At the r2SCAN level, O vacancy decorated with 2 H atoms near the amorphous SiO2/amorphous InGaZnO4 interface (1.6 Å into the amorphous SiO2 from interface 1) (remark: one site in one model; includes a wider rearrangement of the stack; its depth differs with its charge; not checked against measurements) shows an energy required to remove 2 H as free atoms, with the charge staying at +2 of 5.92 eV and a passivation energy gain relative to 2 free H atoms (positive = bound), for the Fermi level at EC in a-InGaZnO4 of 5.92 eV.
According to r2SCAN, O vacancy decorated with 2 H atoms near the amorphous HfO2/amorphous InGaZn4O7 interface (5.4 Å into the amorphous HfO2 from interface 1) (remark: one site in one model; the defect moves or rebonds away from this site; a lower structure may be missing; the passivant doesn't stay bonded at the defect; not checked against measurements) has a total detachment energy of 2 H to free atoms, Fermi level at the valence band edge of amorphous InGaZn4O7 of 8.63 eV, a binding energy against dissociation into 2 free H atoms (positive = bound), at EF = EV + Eg/2 of amorphous InGaZn4O7 of 7.31 eV and a passivation energy gain relative to 2 free H atoms (positive = bound), for the Fermi level at EC in a-InGaZn4O7 of 5.99 eV.